Simulation summary

| formula | system | theory | remark | quadrupole coupling eQVzz/h of ⁶⁹Ga [MHz] | net spin on the atom (in its Voronoi cell) [electrons] |
|---|---|---|---|---|---|
| beta-Ga<sub>2</sub>O<sub>3</sub> | calcium-tin pair (Ca<sub>Ga</sub>–Sn<sub>Ga</sub>), charge +1, spin 1/2, on the Ga site with 6 O at a mean 2.00 Å and the Ga site with 6 O at a mean 2.00 Å, about C1 symmetry, nucleus: Ga with 4 O at 1.81 to 1.90 Å, 1.9 Å from the atom with the most spin | r2SCAN on HSE06 geometries | - | 31.9 | -0.006 |
| wurtzite GaN | manganese-vacancy pair (Mn<sub>Ga</sub>–V<sub>Ga</sub>), charge -3, spin 2, about Cs symmetry, nucleus: Ga with 4 N at 1.90 to 1.95 Å, 3.23 Å from the atom with the most spin | r2SCAN on HSE06 geometries | may be spin-contaminated | -11.1 | 0.011 |